## RbErO₂(101̄4) (R3̄m) with a Bi₂Ir₂O₇(110) (Fd3̄m) overlayer
r²SCAN+rVV10 results
shortest distance across: 2.14 Å
interface dipole: 2.33 eV

## β-Al₀.₅In₀.₂₅Ga₁.₂₅O₃/β-Al₁.₂₅In₀.₅Ga₀.₂₅O₃ interface, pseudomorphic on β-Al₁.₂₅In₀.₅Ga₀.₂₅O₃(2̄01)
a dielectric-dependent hybrid with spin–orbit coupling results
remark: this method failed a lab check: barrier for holes
hole barrier from the first layer into the second: 0.072 eV